Computed values

1. ScGe2SbSe5 [P3m1]: LDA calculated E_g 0.57 eV
2. Zn2AsBr [R3m], +2.25% shear strain between [0001] and [1-100]: PW91 calculated E_g 0.00 eV
3. SiGe3 [P-6m2], +2% uniaxial strain along [1-100]: B3PW91 calculated E_g 1.08 eV
4. HfZrSi2 [Pmc2_1], +3.6% shear strain between [001] and [010]: r2SCAN calculated E_g 0.00 eV
5. Cs2LiGaH4F2 [C2/m], -2% uniaxial strain along [001]: HSE06@PBE calculated E_g 3.57 eV
6. HfZrSe4, freestanding sheet: r2SCAN calculated E_g 0.71 eV
7. KO3Br [R3m], +2.4% uniaxial strain along [1-100]: GW (G0W0 from PBEsol) calculated E_g 6.64 eV
8. WO3 [Pm-3m], +0.75% biaxial strain in the (110) plane: GW (G0W0 from PBE) calculated E_g 0.87 eV; vs expt.: unstrained WO3 (P21/c): band gap = 2.7 eV